Au2CaSrSb2 (P-3m1) was studied in r²SCAN+rVV10, where its V_zz(Au) equals 37.9 ×10²¹ V/m², its asymmetry parameter of the electric field gradient at Au equals 0.00, its Au NQCC (absolute value) equals 502 MHz and its highest pure quadrupole resonance frequency of gold equals 251 MHz.

Within r²SCAN+SOC, Ga2Co2CaB (P4/mmm) is found to have a magnetocrystalline anisotropy K of 0.25 MJ/m³ and a magnetocrystalline anisotropy energy of 0.066 meV per magnetic atom.

Within r2SCAN, Ga4IrRh2La (R-3m) is found to have a V_zz(Ir) of -3.71 ×10²¹ V/m², an asymmetry parameter of the electric field gradient at Ir of 0.00, an Ir NQCC (absolute value) of 73.3 MHz and a highest pure quadrupole resonance frequency of iridium of 36.6 MHz.

Hole carriers in Hg5SeS4 (P3m1) was studied in r²SCAN+SOC (remark: The undoped crystal's own electrons and holes change the coefficient by 10 μV/K or more up to 10¹⁹ per cm³ at 300 K, up to 10²⁰ at 600 K and up to 10²⁰ at 900 K, and the second set's often at heavier doping and lower temperature too. Those values, of which some even have their sign reversed, hang on the gap, and on giving electrons and holes the same relaxation time. r2SCAN can close a real gap), where its maximum PF/τ at 300 K equals 2.8 ×10¹⁰ W/(m K² s), its maximum PF/τ at 600 K equals 10 ×10¹⁰ W/(m K² s) and its maximum PF/τ at 900 K equals 21 ×10¹⁰ W/(m K² s).

A substitutional aluminum impurity paired with a substitutional gallium impurity in diamond-cubic Ge (Fd-3m) was studied in HSE06, where its binding energy (Al(Ge)^{-} + Ga(Ge)^{-} + 2 h⁺ → (Al(Ge)-Ga(Ge))^{0}, positive = bound) equals -0.35 eV and its binding energy (Al(Ge)^{-} + Ga(Ge)^{-} + h⁺ → (Al(Ge)-Ga(Ge))^{-}, positive = bound) equals -0.39 eV.

Hole carriers in Y4Si2O7S3 (I41/amd) was studied in HSE06, where its thermopower S with 1e+21 carriers/cm³ at 600 K equals 118 μV K⁻¹.

Within r²SCAN+rVV10 with HSE06 band edges, P-3m1 SiTe2(10-10) on F-43m ZnSe(110) (remark: this method failed a lab check: a barrier's change between two metals on one substrate) is found to have an n-type Schottky barrier height of 0.62 eV and a p-type Schottky barrier height of 1.72 eV.

KFrTe5 (Cm) was studied in r²SCAN+rVV10 shifted to the HSE06 gap, where its optical absorption coefficient for vertical transitions at a wavelength of 589 nm equals 26 per μm.

IrGaS3 (P21/m) was studied in r²SCAN+rVV10, where its V_zz(Ir) equals 11.1 ×10²¹ V/m², its asymmetry parameter of the electric field gradient at Ir equals 0.95, its Ir NQCC (absolute value) equals 218 MHz and its highest pure quadrupole resonance frequency of iridium equals 125 MHz.

Pd5Ir (Cmmm) was studied in r²SCAN+SOC, where its magnetocrystalline anisotropy K equals 1.44 MJ/m³, its magnetocrystalline anisotropy energy equals 0.80 meV per magnetic atom, its anisotropy field equals 14 T and its dimensionless magnetic hardness (κ) equals 5.28.

a film of K3Sb(0001) (P63/mmc) on BAs(111)B (F-43m) was studied in r²SCAN+rVV10, where its potential step due to the interface dipole equals -3.36 eV.

Ca2VO7As (Cm) (300 K) was studied in r2SCAN, where its Γ_4ph as a percentage of Γ_total for heat-carrying phonons equals 10 and its Wigner coherence term as a percentage of total κ_L equals 10.

Within r²SCAN+SOC, RbK2VBr6 (R3) is found to have a magnetocrystalline anisotropy K of -0.16 MJ/m³ and a magnetocrystalline anisotropy energy of -0.35 meV per magnetic atom.

Within r²SCAN+rVV10 with HSE06 band edges, SnS2 on BiTeBr is found to have an electron barrier from BiTeBr into SnS2 of 0.771 eV.

SnHgAg2SeS3 (Cm) was studied in r²SCAN+rVV10, where its V_zz(Hg) equals 11.7 ×10²¹ V/m², its asymmetry parameter of the electric field gradient at Hg equals 0.36, its Hg NQCC (absolute value) equals 109 MHz and its highest pure quadrupole resonance frequency of mercury equals 55.8 MHz.

A scandium-on-copper antisite in rhombohedral ScCuO2 was studied in r²SCAN with HSE06 band edges (remark: further charges may be stable), where its number of unpaired spins in charge state -4 equals 0.00.

Within r²SCAN+U shifted to the HSE06 gap, LiCr2TiO6 (P1) is found to have an optical absorption coefficient for vertical transitions at a wavelength of 589 nm of 8.3 per μm.

Within r2SCAN, Sn6Au2Pt (P-31m) is found to have a V_zz(Pt) of 6.17 ×10²¹ V/m², an asymmetry parameter of the electric field gradient at Pt of 0.00, a V_zz(Au) of -3.90 ×10²¹ V/m², an asymmetry parameter of the electric field gradient at Au of 0.00, an Au NQCC (absolute value) of 51.6 MHz and a highest pure quadrupole resonance frequency of gold of 25.8 MHz.

Within r2SCAN, Ir-193 Mossbauer data on GaIr2Zr2 (Immm) is found to have an iridium quadrupole splitting Δ of 4.21 mm/s, a V_zz(Ir) of 25.0 ×10²¹ V/m² and an asymmetry parameter of the electric field gradient at Ir of 0.76.

Within r²SCAN+SOC, electron carriers in Sn5TeS4 (C2/m) (remark: The undoped crystal's own electrons and holes change the coefficient by 10 μV/K or more up to 10¹⁹ per cm³ at 300 K, up to 10²⁰ at 600 K and up to 10²⁰ at 900 K, and the second set's often at heavier doping and lower temperature too. Those values, of which some even have their sign reversed, hang on the gap, and on giving electrons and holes the same relaxation time. r2SCAN can close a real gap. HSE06 gives these bands no gap) is found to have a peak thermoelectric power factor per relaxation time at 600 K for a thermopower magnitude of 100 μV/K or more of 41 ×10¹⁰ W/(m K² s).

Within r²SCAN+rVV10, NbI3 (C2/c) (remark: has imaginary modes; without LO-TO splitting) is found to have a highest Γ-point phonon frequency of 197 cm^-1.

CdAg2SiSeS3 (Cm) was studied in r2SCAN, where its Si rms displacement from equilibrium along a, ⟨u_a²⟩^(1/2), at 298 K equals 0.102 Å, its rms displacement of Si along the b axis at 298 K equals 0.100 Å, its 298 K rms displacement ⟨u_c²⟩^(1/2) of silicon atoms equals 0.106 Å, its Se rms displacement from equilibrium along a, ⟨u_a²⟩^(1/2), at 298 K equals 0.113 Å, its rms displacement of Se along the b axis at 298 K equals 0.168 Å and its 298 K rms displacement ⟨u_c²⟩^(1/2) of selenium atoms equals 0.133 Å.

Within r2SCAN, CoNiTe2 (P-4m2) (remark: With all its spins parallel, the crystal lies 38 meV per spin above this order in r2SCAN+rVV10, which is far less than in the model. So its spins don't follow the model, and none of these values can be relied on) is found to have a Curie–Weiss temperature of -89 K, a highest magnon speed of 75 km s⁻¹ and a slowest magnon speed of 39 km s⁻¹.

Within r²SCAN+rVV10, NpAuSrTe3 (Cmcm) is found to have a ΔE_hull of 33 meV/atom.